When CdIn<sub>2</sub>SiO<sub>6</sub> (P-6m2, hexagonal) is calculated with r2SCAN+D3(BJ), the formation energy per atom is -1.74 eV atom⁻¹. We ran DFT (PBEsol) on CuCoPtNi (Pmmm, orthorhombic) and found that its formation energy per atom is 0.02 eV atom⁻¹. When Ni<sub>3</sub>CuSn<sub>2</sub> (P-6m2, hexagonal) is calculated with DFT-LDA, the formation energy per atom is 0.00 eV atom⁻¹. When MoWN<sub>2</sub> (P3m1, trigonal) is calculated with r2SCAN meta-GGA, the formation energy per atom is -0.38 eV atom⁻¹. We ran rSCAN on filled skutterudite LaRu4As12 (Im-3) (remark: doubtful: it includes the strain energy of another functional's geometry) and found that its formation energy per atom is -0.55 eV atom⁻¹. When MnFeGe<sub>2</sub>O<sub>6</sub> (C2/c, monoclinic) is calculated with PBE+U, the formation energy per atom is -2.02 eV atom⁻¹. We ran PBE+U on Sr<sub>4</sub>Co<sub>2</sub>O<sub>7</sub> (Cmce, orthorhombic) and found that its formation energy per atom is -2.45 eV atom⁻¹. When Sc4O3Se3 (P2/m) is calculated with SevenNet-0 (machine-learned potential), the formation energy per atom is -2.34 eV atom⁻¹.